DFT results

| formula | space group | system | functional | remark | IP [eV] |
|---|---|---|---|---|---|
| Te2Se | #5 | (100) surface plane, 10.8 Å slab | DFT-PBEsol | - | 4.75 |
| CdSe | - | (110) film, about 9 Å thick, with Te for the outermost Se | r2SCAN+D3(BJ) | - | 5.44 |
| In4GaAs5 | Imm2 | (010) surface, 10.8 Å film | PBEsol+D3 | - | 4.83 |
| lithium silver chloride LiAgCl2 | #123 | (110) surface plane, 13.3 Å slab | DFT-PBEsol | - | 4.84 |
| cadmium tin oxide CdSn5O6 | #6 | nanosheet, 2 ML | DFT (LDA) | doubtful | 4.27 |
| molybdenum telluride MoTe2 | - | nanosheet | DFT-PBE | - | 4.88 |
| GaAlO3 | - | sheet | DFT-PBEsol | doubtful | 8.48 |
| TeCrO6 | Pm | sheet, 1 layer | DFT-PBE | doubtful | 7.92 |
| r-BN | #160 | nanosheet, 2 ML | DFT-PBEsol | doubtful | 5.80 |
| delafossite AuAlO2 | #166 | (11-20) surface plane, 4.3 Å slab | DFT-PBE | - | 4.71 |
| α-V2O5 | #59 | (010) surface plane, 5.8 Å slab | DFT-PBEsol | - | 6.67 |
| zinc tungsten oxide ZnWO4 | #13 | (001) surface plane, 4.9 Å slab | DFT-PBEsol | - | 7.87 |
| InGaZnO4 | R3m | (11-20) surface, 5.0 Å film | DFT-PBEsol | - | 5.86 |
| KLaC2O6 | #8 | (010) surface plane, 10.4 Å slab | DFT-PBEsol | - | 6.22 |
| BiSbSe3 | #9 | (010) surface plane, 11.2 Å slab | DFT-PBEsol | - | 4.94 |
| SnGeSb4Te8 | #12 | nanosheet, 2 ML | rev-vdW-DF2 | - | 4.81 |
| ordered SnSe0.5Te0.5 | #12 | (100) surface plane, 14.2 Å slab | DFT-HSE06 | doubtful: the step to a band edge, which was taken from another method's bands, may not hold here | 4.10 |
| Bi2Sb2Se3Te3 | Cm | (010) surface, 8.4 Å film | r2SCAN+D3(BJ) | - | 5.41 |
| ferroelectric LiNbO3 | #161 | (11-20) surface plane, 10.4 Å slab | DFT-PBE | - | 6.69 |
| HgZnSSe | #160 | (11-20) surface plane, 8.1 Å slab | DFT-PBEsol | - | 5.70 |
| ordered Ge0.5Si0.5O2 | #18 | (010) surface plane, 9.4 Å slab | DFT-r2SCAN | - | 7.82 |
| Pb3Sn2SSe4 | #160 | (11-20) surface plane, 4.2 Å slab | DFT-PBEsol | - | 4.67 |
| ordered In0.5Ga0.5N | #26 | (010) surface plane, 5.9 Å slab | HSE06@PBE | - | 6.00 |
| LiGaAsI | #160 | (11-20) surface plane, 10.4 Å slab | PBE+D3 | - | 5.01 |